- CaCe2PN5 [I4/mcm]: r²SCAN E(VB) − E(VB−1) 0.21 eV
- RbRhF4 [I4/mcm]: r²SCAN E(VB) − E(VB−1) 0.00 eV
- monoclinic Tb2Tl3SbSe6 [C2/m]: r2SCAN+rVV10 E(VB) − E(VB−1) 0.81 eV
- rhombohedral In6PoO12 [R-3]: r²SCAN E(VB) − E(VB−1) 0.00 eV
- Ca2Mg(BO3)2 [R-3m]: r²SCAN E(VB) − E(VB−1) 0.24 eV
- tetragonal BaSe2 [I4_1/amd]: r2SCAN+rVV10 E(VB) − E(VB−1) 0.29 eV
- triclinic C13H15NO [P-1]: r2SCAN+rVV10 E(VB) − E(VB−1) 0.01 eV
- triclinic AlHgBr4 [P-1]: r2SCAN+rVV10 E(VB) − E(VB−1) 0.21 eV
- orthorhombic GaTb3O6 [Cmc2_1]: r²SCAN E(VB) − E(VB−1) 0.11 eV
- cubic Cd2OsH6 [Fm-3m]: r²SCAN E(VB) − E(VB−1) 0.00 eV
- Li2PO2N [Cmc21]: r²SCAN E(VB) − E(VB−1) 0.00 eV
- SrZnO2 [Pna21]: r²SCAN E(VB) − E(VB−1) 0.00 eV
- tetragonal TlRbI2 [P4/mmm]: r2SCAN+rVV10 E(VB) − E(VB−1) 0.01 eV
- triclinic C26H20N4O18Tb2 [P-1]: r2SCAN+rVV10 E(VB) − E(VB−1) 0.00 eV
- BiSF [P63mc]: r²SCAN E(VB) − E(VB−1) 1.36 eV
- rhombohedral TiZr3Nd4O14 [R-3m]: r²SCAN E(VB) − E(VB−1) 0.05 eV